Crystal	Symmetry	System	Theory	Share of the lattice thermal conductivity that is tunnelling between modes at 300 K by the Boltzmann equation in a learned potential [%]	Share of the heat-carrying phonons' scattering that is by four-phonon collisions at 300 K by the Boltzmann equation in a learned potential [%]	Free path beyond which half of the heat is carried at 300 K by the Boltzmann equation in a learned potential [nm]	Lattice thermal conductivity along a at 300 K by the Boltzmann equation in a learned potential [W/(m K)]	Lattice thermal conductivity along b at 300 K by the Boltzmann equation in a learned potential [W/(m K)]	Lattice thermal conductivity along c at 300 K by the Boltzmann equation in a learned potential [W/(m K)]
monoclinic Pb2Tl2O3	No. 14	temperature: 300	Boltzmann equation in PET-MAD, on a structure that the potential relaxed and DFT didn't	35.85	10.5	10.4	0.54	0.68	0.83